## wurtzite AlN in P63mc, hexagonal, Ga(Al), uncharged defects at 1E20/cm3, mean over crystal directions
PBEsol (partly with r2SCAN force constants) + T-matrix and Boltzmann transport results
remark: the same calculation in r2SCAN missed its lab check
lattice thermal conductivity at 300 K with defect scattering from the mass difference only: 177 W/(m K)
phonon thermal conductivity at 300 K with defect-induced force-constant changes but no mass difference: 301 W/(m K)

## free-standing wurtzite (P6_3mc) GaN(11-20) slab with 10 cation layers, H2O uptake: 3 per 29 Å² per face
LDA on r2SCAN+rVV10 geometries results
remark: not checked against measurements; some molecules are loosely bound and turn easily; sensitive to the arrangement of H
absolute vacuum-level difference between the two surfaces: 0.13 eV

## second transition state in the aqueous cleavage of the Si-Si bond of SiF3-Si(SiH3)3 (a cluster model of silicon) by OH⁻, 3 further explicit waters, etchant at 1 mol/L, associative path; at this point: Si-Si breaks
ωB97M-V/SMD//B3LYP-D4 results
Wiberg bond index (WBI) for the Si-Si bond to the departing group: 0.21
intrinsic atomic orbital partial charge on the central silicon atom: 2.02 e
IAO charge q(Si) of the leaving atom: -0.52 e

## Nb_4 supported on single-layer h-BN, lowest-energy structure found, unreacted with the surface
r2SCAN+rVV10 results
remark: this method missed its lab check
binding energy per atom relative to isolated adatoms (positive = bound): 2.65 eV
energy cost of splitting off one atom as an isolated adatom: 3.03 eV
formation energy per metal atom (reference: bulk metal): 3.18 eV
Eb = (E_slab + n E_atom − E_cluster/slab)/n: 3.58 eV
fragmentation energy, N → 2 + 2 atoms, both fragments adsorbed: 4.41 eV

## dried amorphous SiO2 surface with strained, exposed Si and a free OH density of 1.4 nm⁻², C atom (bonded to 3 H and C; one of 3 alike) of intact adsorbed tBuCOOH, surface concentration Γ = 0.69 nm⁻²
r2SCAN ΔSCF on r2SCAN+rVV10 geometries results
remark: not checked against measurements; one small patch, and a learned potential made the glass; the surface is metastable, as it has a lower form; at best metastable, as a reacted form is lower
core-level C 1s binding-energy shift (relative to C bonded to 3 H and C in gaseous tBuCOOH): 0.52 eV
initial-state part of the C 1s shift (relative to C bonded to 3 H and C in gaseous tBuCOOH): 1.03 eV
final-state (screening) part of the C 1s shift (relative to C bonded to 3 H and C in gaseous tBuCOOH): -0.51 eV

## CH2CHCH(CH2)O adsorbed on the Mo(110) surface
rev-vdW-DF2 results
closest C(ads)–Mo(surf) contact: 2.20 Å
closest O(ads)–Mo(surf) contact: 2.15 Å
longest C–C bond in the adsorbed species: 1.52 Å
internal C-O bond length of the adsorbate: 1.53 Å

## gaseous bis(N,N'-diisopropylacetamidinato)magnesium (Mg(iPr-amd)2), Mg atom (bonded to 4 N), isolated-molecule calculation
r2SCAN ΔSCF on r2SCAN+rVV10 geometries results
remark: its lab check passed, but lacked some of these elements
core-level Mg 2p3/2 binding-energy shift (relative to Mg bonded to 10 C in gaseous MgCp2): -1.82 eV
initial-state part of the Mg 2p3/2 shift (relative to Mg bonded to 10 C in gaseous MgCp2): -1.82 eV
final-state (screening) part of the Mg 2p3/2 shift (relative to Mg bonded to 10 C in gaseous MgCp2): 0.00 eV

## pristine (-111) facet of monoclinic-phase HfO2, ordered monolayer of the carboxylic acid C19H38O2 (R-COOH → RCOO* + H*, R = octadecyl, H* on a surface anion)
rev-vdW-DF2 results
remark: this kind of calculation missed its lab check
packing density with the lower energy per molecule (2.29 vs. 4.58): 2.29 molecules/nm²

## gaseous MoBr4, 10 Pa in N2 carrier gas at 100 Pa
unimolecular rate theory on r2SCAN-D4//PBE0-D3(BJ) results
remark: the same calculation in ωB97M-V missed its lab check on main-group rates
log10 of an upper bound on the summed rates of all one-step unimolecular decomposition channels in s⁻¹ at 100 °C: -25.2
log10 of an upper bound on the summed rates of all one-step unimolecular decomposition channels in s⁻¹ at 200 °C: -16.7
log10 of an upper bound on the summed rates of all one-step unimolecular decomposition channels in s⁻¹ at 300 °C: -11.4
log10 of an upper bound on the summed rates of all one-step unimolecular decomposition channels in s⁻¹ at 400 °C: -7.8
temperature at which the maximum estimate of the total one-step unimolecular dissociation rate reaches 0.01 s⁻¹: 680 °C

## clean Si(001) 2×1, reaction SiH4(g) → SiH3* + H* (dissociative adsorption) at the two atoms of one dimer (bare Ge and bare Ge), 2.36 nm² simulation cell
transition-state theory on HSE06-D3(BJ)//r2SCAN+rVV10 results
remark: r2SCAN+rVV10 missed its lab check on barriers
log10 of the rate constant in s⁻¹ from the adsorbed state at 800 °C: 9.4
log10 of the rate constant in s⁻¹ from the adsorbed state at 1000 °C: 9.9

## gas-phase dissociative ionization e⁻ + Ge(allyl)Cl3 → GeCl3 + allyl⁺ + 2 e⁻
PBE0-D3(BJ)//ωB97X-D3(BJ) results
remark: not checked against measurements
0 K thermochemical limit for the reaction: 10.73 eV

## In adatom on free-standing graphene with a H-passivated six-atom pore (one ring missing), one H on each of the 6 rim atoms, adsorbed state, 72-atom supercell of the sheet
r2SCAN+rVV10 results
work function on the adatom side of the sheet: 3.67 eV

## amorphous In-Ga-Zn-O (In:Ga:Zn = 1:1:2), Ga atom (neighbours O at 1.83, 1.85 and 1.86 Å; H at 1.63 Å; nearest metal Ga at 3.02 Å; 1.63 Å from the defect) at an O vacancy holding two H (charge +1; as two H on metals; the missing O was bonded to 1 Ga and 2 Zn; nearest metals Ga at 1.9 Å, Zn at 2.0 Å, Zn at 2.2 Å, Zn at 3.2 Å and Ga at 3.3 Å)
r2SCAN meta-GGA results
remark: a learned potential made the glass; the structure isn't a minimum in HSE06; this form is never the stable one in HSE06
s contribution to the local spin moment in the PAW sphere: 0.002 electrons
on-site p spin magnetisation within the PAW radius: 0.006 electrons
d-projected spin population within the atomic PAW sphere: 0.002 electrons

## bare C54-TiSi2(001), tetrakis(dimethylamido)hafnium adsorbed on a full inhibitor layer of butanethiol (bound by BuSH → C4H9S* + H*; 5.1 per nm²), less one molecule per cell,, 1.57 nm² cell
optB88-vdW//r2SCAN+rVV10 results
remark: not checked against measurements; includes a rearrangement of the surface; the slab has a lower form
ΔE_ads for the molecularly adsorbed state (negative = stable): -0.91 eV

## hydrogenated amorphous carbon (a-C:H) with 36% H (modelled as C96H54), one H2 molecule, at one cell's lowest site, centred 2.41 Å from the nearest atom of the undisturbed glass, closest contact H to H 2.23 Å, at rest
r2SCAN+rVV10 results
remark: the glass is a bond-switching model
overall charge on the molecule by Bader partitioning: -0.01 e
separation of the bonded atoms in the molecule: 0.748 Å
maximum atomic displacement of the glass: 0.06 Å
deformation energy of the glass: 0.00 eV

## (In, W) co-doped anatase TiO2 (2 In_Ti + 1 W_Ti in 8 f.u.), energetically most favorable arrangement found, stress-free cell (P1), referred to ideal anatase axes with a ≤ b, mechanically clamped single-domain response at 0 K
r2SCAN+rVV10 with PBEsol's Born charges and ε∞ results
remark: this method missed its lab check; the cell is polar, so this may be a frozen ferroelectric's response
average static dielectric constant: 50.2
static dielectric constant along a: 41.9
static relative permittivity along the b axis: 88.1
εc(0): 20.6

## Ge-substituted Hf0.5Zr0.5O2 with the tetragonal P42/nmc structure and an Ge cation fraction of 3.12%, fully relaxed, single Zr16Hf15GeO64 SQS
r2SCAN meta-GGA results
remark: the same calculation in r2SCAN+rVV10 missed its lab check; functionals disagree widely
mean strain-clamped static permittivity, electronic plus ionic: 64.1
lowest eigenvalue of the clamped static dielectric tensor: 18.4
intermediate principal static κ at fixed strain: 84.1
largest principal low-frequency dielectric constant, clamped (fixed strain): 89.7

## additional potassium atom in the amorphous La2Si2O7 matrix, +1 charge state, average over supercells
HSE06 on r2SCAN geometries results
remark: not checked against measurements; a learned potential made the glass
barrier for 10 Å migration out of its deepest site: 1.98 eV

## aqueous Ge-Si scission with F⁻ as the etching species (Ge(SiH3)(OH)2-SiH3 cluster for SiGe), microsolvated by 4 extra waters, 1 mol/L etchant, associative route
ωB97M-V/SMD//B3LYP-D4 results
remark: this method missed its lab check; the change with temperature is unreliable; ωB97M-V's barriers for Ge and SiGe are far above those from measured etch rates
activation free energy at 80 °C (largest rise from the reactants or any earlier minimum): 144.0 kJ mol⁻¹
log10(k_Eyring/s⁻¹) per bond at 80 °C with 1 mol/L etchant: -8.4

## solid Cu(C7H10F6NO2)2 (C7H10F6NO2 has SMILES COCCNCC([O-])(C(F)(F)F)C(F)(F)F), crystalline molecular solid, P-1 symmetry, primitive-cell Z = 3
rev-vdW-DF2 results
calculated density: 1.865 g/cm^3
lowest non-acoustic phonon frequency at the Gamma point: 23 cm^-1

## amorphous In-Ga-O with In:Ga = 3:1, Ga atom (bonded to 5 O; 3.88 Å from the defect) at an O vacancy holding two H (charge 0; as two H on metals; the missing O was bonded to 1 In and 2 Ga; nearest metals Ga at 1.9 Å, Ga at 2.0 Å, In at 2.3 Å, In at 3.2 Å and Ga at 3.2 Å)
HSE06 on r2SCAN geometries results
remark: such values missed their lab check; a learned potential made the glass
C_Q(⁷¹Ga): 7.7 MHz

## GaSb in F-43m, cubic, (111) intrinsic stacking fault, εzz = +3% (z ∥ plane normal), enthalpy at the corresponding fixed σzz, repeat distance 51 Å
TASK on r2SCAN geometries results
remark: not checked against measurements; a shift away from the gap comes only from the repetition
calculated decrease in band gap: 0.006 eV
ΔE_VBM (E_VBM minus that of the perfect crystal): 0.015 eV
CBM shift relative to the perfect crystal: 0.009 eV

## atomic N adsorbed on Al-terminated γ-TiAl(110)
r2SCAN+rVV10//rev-vdW-DF2 results
remark: the same calculation in rev-vdW-DF2 missed its lab check; the slab's lower magnetic state isn't used
formation energy with NH3(g) and H2(g) as reference states: -1.25 eV

## the gas-phase dissociation NiI(NH2)⁺ (rearranged) → NiI⁺ + NH2
ωB97M-V//ωB97X-D3(BJ) results
remark: not checked against measurements; a ground state's spin is unsure
ΔE_diss(0 K): 2.38 eV

## gas-phase reaction B(OMe)3 + NH3 → B(NH2)(OMe)2 + MeOH
CCSD(T)//PBE0-D3(BJ) results
remark: not checked against measurements; the barrier from the reactants' complex may be much higher
ΔH‡ (298 K), one step, relative to separated reactants: 106.5 kJ mol⁻¹

## the second transition state in the aqueous cleavage of the Ta-O bond of TaO(OH)2-OTaO(OH)2 (a cluster model of Ta2O5) by HF2⁻, 3 further explicit waters, etchant at 1 mol/L, a path on which the metal first binds the new group; at this point: Ta-F forms and H transfer
B3LYP-D4/C-PCM results
Ta(central)–O(leaving) bond length: 1.922 Å
imaginary frequency magnitude: 61 cm^-1
internuclear distance of the nascent Ta–F bond: 3.278 Å
angle θ between the incipient bond and the bond to the leaving group (LG): 72 °

## CH3CH(CH3)NCCH3* → CH3C(CH3)NCCH3* + H* on the Si-terminated CoSi2(111) surface
harmonic transition-state theory on RPBE//rev-vdW-DF2 results
log10 k_fwd (s⁻¹) at 200 °C: -1.1
log10 k_fwd (s⁻¹) at 300 °C: 1.3
log10 k_fwd (s⁻¹) at 400 °C: 2.9
log10 of the backward rate constant in site⁻¹ s⁻¹ at 300 °C and unit coverages: 5.9

## gas-phase dissociative ionization e⁻ + SnH3Me → SnH3⁺ + CH3 + 2 e⁻
PBE0-D3(BJ)//ωB97X-D3(BJ) results
remark: not checked against measurements
0 K thermochemical limit for the reaction: 10.47 eV

## perovskite SrTiO3, (110) film clamped to the lattice of SrVO3, space group Imm2
DFT (PBEsol) results
remark: not checked against measurements
minimum Γ-point optical phonon wavenumber (20-atom cell, without LO/TO splitting): 54 cm^-1
highest optical phonon frequency at q = 0 (20-atom cell, no non-analytical correction): 844 cm^-1

## HfO4Zr in P-1, triclinic, In(Zr), alloy with ordered site occupancies
r2SCAN meta-GGA results
net atomic charge of In from Bader analysis, defect charge state +1: 2.04 e
net atomic charge of In from Bader analysis, defect charge state -1: 2.03 e

## electron-induced heterolytic cleavage TeHBr → TeBr⁺ + H⁻ in the gas phase
ωB97M-V//ωB97X-D3(BJ) results
remark: not checked against measurements
0 K thermochemical limit for the reaction: 10.48 eV

## step in which adsorbed CCHCHCHC and adsorbed O react to give adsorbed CCHCCHC and adsorbed OH on Ru(0001)
optB88-vdW//rev-vdW-DF2 results
remark: not checked against measurements
ΔrE for separately adsorbed species: 1.40 eV